* Ge vacancy near the interface of pseudomorphic Si on Si0.75Ge0.25(001), 7.5 Å from interface 1 on the Si0.75Ge0.25 side, at a site with 2 Ge and 2 Si nearest neighbours: TASK (remark: one site in one model; includes a wider rearrangement of the stack; the same calculation in HSE06 missed its lab check) thermodynamic charge transition level ε(0/-1) referenced to the Si0.75Ge0.25 valence band maximum 0.37 eV